DFT (PBEsol) gives interstitial F in the stack W(110)/amorphous HfO2/W(110), with 6.2 additional O/nm² (2.2 Å from the electrode's outer plane at interface 1, 8.8×10¹³ per cm²) (remark: one site in one model) an electron transfer to the electrode from the defect (QTAIM/Bader), number of electrons of -0.48 and an atoms-in-molecules (AIM) net charge on the fluorine atom of -0.75 e.